First-principles data

Se (P3121)
functional: PBEsol+D3(BJ)
remark: without LO-TO splitting
maximum zone-center phonon frequency (no LO-TO splitting): 199 cm^-1
observed: highest zone-centre phonon = 29.5 meV, or 238 cm⁻¹ (trigonal, A1 mode, Raman)

Ba2TiSnO6 (Fm-3m, cubic), cell parameters taken from Ba2ZrSnO6
functional: SevenNet-l3i5 (machine-learned potential)
remark: without LO-TO splitting
maximum zone-center phonon frequency (no LO-TO splitting): 635 cm^-1

Ga2AlSbAs2 (P3m1, trigonal), -3% [11-20] uniaxial strain
functional: PET-OMat-S+D3(BJ) (machine-learned potential)
remark: without LO-TO splitting
maximum zone-center phonon frequency (no LO-TO splitting): 366 cm^-1

RuPtPdNi (Pmmm, orthorhombic)
functional: PET-OMat-S (machine-learned potential)
remark: without LO-TO splitting
maximum zone-center phonon frequency (no LO-TO splitting): 216 cm^-1

Ba2ZrPbO6 (I4/m, tetragonal), under biaxial strain of +1.6% in the (001) plane, other dimensions fixed
functional: DFT (PBEsol)
remark: without LO-TO splitting
maximum zone-center phonon frequency (no LO-TO splitting): 692 cm^-1

Li2Co3Ni3C2 (P-4m2, tetragonal)
functional: PET-OMat-S (machine-learned potential)
remark: without LO-TO splitting
maximum zone-center phonon frequency (no LO-TO splitting): 734 cm^-1

Ba3In2O5F2 (I4/mmm, tetragonal)
functional: DFT (PBEsol)
remark: without LO-TO splitting
maximum zone-center phonon frequency (no LO-TO splitting): 674 cm^-1

TiAg (P4/nmm), on the lattice of TiCu
functional: DFT (PBEsol)
remark: without LO-TO splitting
maximum zone-center phonon frequency (no LO-TO splitting): 361 cm^-1

alpha′-Ag3In (Pm-3m, cubic)
functional: MACE-MPA-0 (machine-learned potential)
remark: without LO-TO splitting
maximum zone-center phonon frequency (no LO-TO splitting): 132 cm^-1

ordered CdSe0.5Te0.5 (R3m, rhombohedral), under biaxial strain of +2% in the (0001) plane, other dimensions fixed
functional: r2SCAN+rVV10
remark: without LO-TO splitting
maximum zone-center phonon frequency (no LO-TO splitting): 169 cm^-1

ZrW3Si2Ge2 (Pmm2, orthorhombic)
functional: PET-OMat-S (machine-learned potential)
remark: doubtful: it relaxed to a cell whose proportions differ from the given one's by over 8%; without LO-TO splitting
maximum zone-center phonon frequency (no LO-TO splitting): 389 cm^-1

Al2NP (P-6m2, hexagonal)
functional: MACE-MPA-0+D3(BJ) (machine-learned potential)
remark: without LO-TO splitting
maximum zone-center phonon frequency (no LO-TO splitting): 699 cm^-1

BaSrPb2O6 (Cmmm, orthorhombic)
functional: DFT (PBE)
remark: without LO-TO splitting
maximum zone-center phonon frequency (no LO-TO splitting): 553 cm^-1

B2NP (P3m1, trigonal)
functional: DFT (PBEsol)
remark: without LO-TO splitting
maximum zone-center phonon frequency (no LO-TO splitting): 964 cm^-1

MgHgBi (F-43m, cubic)
functional: DFT (PBEsol)
remark: without LO-TO splitting
maximum zone-center phonon frequency (no LO-TO splitting): 133 cm^-1

PtSi (P213)
functional: DFT (PBEsol)
remark: without LO-TO splitting
maximum zone-center phonon frequency (no LO-TO splitting): 308 cm^-1

Ca2LaTaN4 (I-4m2)
functional: PET-OMat-S (machine-learned potential)
remark: without LO-TO splitting
maximum zone-center phonon frequency (no LO-TO splitting): 616 cm^-1

TaAu7 (Im-3m, cubic)
functional: MACE-MPA-0 (machine-learned potential)
remark: without LO-TO splitting
maximum zone-center phonon frequency (no LO-TO splitting): 140 cm^-1

Cs2CuInBr6 (I4/mmm, tetragonal)
functional: DFT (PBE)
remark: without LO-TO splitting
maximum zone-center phonon frequency (no LO-TO splitting): 249 cm^-1

Pb3SiGe4 (P-43m)
functional: DFT-LDA
remark: without LO-TO splitting
maximum zone-center phonon frequency (no LO-TO splitting): 330 cm^-1

KCuH2O2 (Pm)
functional: SevenNet-0 (machine-learned potential)
remark: without LO-TO splitting
maximum zone-center phonon frequency (no LO-TO splitting): 3697 cm^-1

1T-SnSe2 (P-3m1, trigonal), -2.25% [1-100] uniaxial strain, lateral dimensions fixed
functional: PET-OMat-S+D3(BJ) (machine-learned potential)
remark: without LO-TO splitting
maximum zone-center phonon frequency (no LO-TO splitting): 251 cm^-1

1T-PtSe2 (P-3m1), +1% biaxial strain in the (0001) plane
functional: DFT-LDA
remark: without LO-TO splitting
maximum zone-center phonon frequency (no LO-TO splitting): 222 cm^-1

ordered Sn0.5Si2.5N4 (Pm, monoclinic)
functional: GFN1-xTB (tight binding)
remark: without LO-TO splitting
maximum zone-center phonon frequency (no LO-TO splitting): 931 cm^-1

Mn4InAlB4 (Cmmm, orthorhombic)
functional: PET-OMat-S (machine-learned potential)
remark: doubtful: it relaxed to a cell whose proportions differ from the given one's by over 8%; without LO-TO splitting
maximum zone-center phonon frequency (no LO-TO splitting): 930 cm^-1

KTiSSe (Pmm2, orthorhombic)
functional: PET-OMat-S (machine-learned potential)
remark: without LO-TO splitting
maximum zone-center phonon frequency (no LO-TO splitting): 316 cm^-1

TiCoAl2 (R-3m)
functional: PET-OMat-S (machine-learned potential)
remark: without LO-TO splitting
maximum zone-center phonon frequency (no LO-TO splitting): 332 cm^-1

ordered Ge0.25Si0.75O2 (Cmmm, orthorhombic), under biaxial strain of +3% in the (010) plane, other dimensions fixed
functional: PET-MAD-S 1.6 (machine-learned potential)
remark: without LO-TO splitting
maximum zone-center phonon frequency (no LO-TO splitting): 864 cm^-1

YScInN3 (I4mm, tetragonal), under biaxial strain of +2% in the (100) plane, other dimensions fixed
functional: PET-OMAD-S (machine-learned potential)
remark: without LO-TO splitting
maximum zone-center phonon frequency (no LO-TO splitting): 553 cm^-1

Rb2Mg2SbBi (P4mm), -2% uniaxial strain along [001]
functional: PET-MAD-S 1.6 (machine-learned potential)
remark: without LO-TO splitting
maximum zone-center phonon frequency (no LO-TO splitting): 257 cm^-1

SnTi3S8 (P-4, tetragonal)
functional: GFN1-xTB (tight binding)
remark: doubtful: it relaxed to a cell whose proportions differ from the given one's by over 8%; without LO-TO splitting
maximum zone-center phonon frequency (no LO-TO splitting): 463 cm^-1

AlCl3 (C2/m, monoclinic)
functional: PBE+D3(BJ)
remark: without LO-TO splitting
maximum zone-center phonon frequency (no LO-TO splitting): 441 cm^-1